First-principles data

HSE06 hybrid DFT run on SiO2 on the polar faces of 4H-SiC (model 4), C atom (bonded to 1 H at 1.09 Å and 3 Si at 1.86 to 1.88 Å; 0.8 Å into the 4H-SiC from the interface at the C face (000-1) of 4H-SiC) in a stack (remark: one small model of the interface) finished: IAO-derived net atomic charge q(C) in the ground state = -1.00 e